Q: What does r²SCAN on r²SCAN+rVV10 geometries give for a surface Ir atom (bonded to 9 Ir, and to N of the adsorbate; 0.2 Å above the adsorbate-free surface's top heavy atom; one of 2 alike) beside intact adsorbed Zr(NEtMe)4 on clean Ir(111) surface (surface coverage 0.63 nm⁻²)?
A: The ground-state Bader charge of Ir is 0.13 e and the Bader charge on Ir in the core-hole state, including the charge of the hole is -0.03 e.